DFT results

Ba<sub>2</sub>PtSr in Pnna / r2SCAN / mean Bader basin volume (Ba): 46.2 Å³ / mean Bader basin volume (Sr): 49.6 Å³ / mean Bader basin volume (Pt): 52.2 Å³
CaO<sub>4</sub>Rh<sub>2</sub> in Fd-3m / r2SCAN / mean Bader basin volume (Ca): 13.6 Å³ / mean Bader basin volume (Rh): 12.6 Å³ / mean Bader basin volume (O): 12.1 Å³
CGaMnMo in P-6m2 / r2SCAN / mean Bader basin volume (Mo): 13.7 Å³ / mean Bader basin volume (Mn): 10.0 Å³ / mean Bader basin volume (Ga): 16.3 Å³ / mean Bader basin volume (C): 9.4 Å³
Y4HfIr5 in P4/mmm / r2SCAN / mean Bader basin volume (Y): 13.7 Å³ / mean Bader basin volume (Hf): 12.2 Å³ / mean Bader basin volume (Ir): 25.5 Å³
AgRbSe in P6<sub>3</sub>/mmc / r²SCAN+rVV10 / mean Bader basin volume (Rb): 26.9 Å³ / mean Bader basin volume (Ag): 25.5 Å³ / mean Bader basin volume (Se): 34.1 Å³
TlCoF5 in C2/c / r²SCAN+U / mean Bader basin volume (Tl): 14.7 Å³ / mean Bader basin volume (Co): 9.2 Å³ / mean Bader basin volume (F): 15.2 Å³
Ga<sub>8</sub>PdZr<sub>2</sub> in P4/mmm / r2SCAN / mean Bader basin volume (Zr): 15.0 Å³ / mean Bader basin volume (Pd): 18.8 Å³ / mean Bader basin volume (Ga): 17.5 Å³
NaTaO3 in Cmcm / r2SCAN / mean Bader basin volume (Na): 8.1 Å³ / mean Bader basin volume (Ta): 8.9 Å³ / mean Bader basin volume (O): 13.9 Å³
GaH<sub>8</sub>N<sub>4</sub>Rb in P4/n / r²SCAN+rVV10 / mean Bader basin volume (Rb): 26.2 Å³ / mean Bader basin volume (Ga): 10.0 Å³ / mean Bader basin volume (N): 16.8 Å³ / mean Bader basin volume (H): 3.4 Å³
RbNaAg2Cl4 in I222 / r²SCAN+rVV10 / mean Bader basin volume (Rb): 26.0 Å³ / mean Bader basin volume (Na): 9.8 Å³ / mean Bader basin volume (Ag): 22.6 Å³ / mean Bader basin volume (Cl): 31.7 Å³
Ir<sub>2</sub>MgSi in Fm-3m / r2SCAN / mean Bader basin volume (Mg): 4.3 Å³ / mean Bader basin volume (Ir): 19.7 Å³ / mean Bader basin volume (Si): 9.7 Å³
Bi<sub>3</sub>Cl<sub>7</sub>S in P3m1 / r²SCAN+rVV10 / mean Bader basin volume (Bi): 20.9 Å³ / mean Bader basin volume (S): 31.4 Å³ / mean Bader basin volume (Cl): 33.0 Å³
AgCrF<sub>2</sub>O<sub>2</sub> in P2<sub>1</sub>/m / r²SCAN+U / mean Bader basin volume (Ag): 17.3 Å³ / mean Bader basin volume (Cr): 6.6 Å³ / mean Bader basin volume (O): 12.9 Å³ / mean Bader basin volume (F): 12.5 Å³
Cl<sub>4</sub>CsCuHg in P2<sub>1</sub>/m / r²SCAN+rVV10 / mean Bader basin volume (Cs): 36.8 Å³ / mean Bader basin volume (Cu): 11.9 Å³ / mean Bader basin volume (Hg): 21.8 Å³ / mean Bader basin volume (Cl): 28.7 Å³
CCoFeGe<sub>2</sub>La<sub>2</sub> in Cm / r2SCAN / mean Bader basin volume (La): 21.9 Å³ / mean Bader basin volume (Fe): 13.5 Å³ / mean Bader basin volume (Co): 14.1 Å³ / mean Bader basin volume (Ge): 23.3 Å³ / mean Bader basin volume (C): 13.5 Å³
GeSSe<sub>2</sub>Tl<sub>2</sub> in C2/m / r²SCAN+rVV10 / mean Bader basin volume (Tl): 30.6 Å³ / mean Bader basin volume (Ge): 13.9 Å³ / mean Bader basin volume (Se): 33.2 Å³ / mean Bader basin volume (S): 27.9 Å³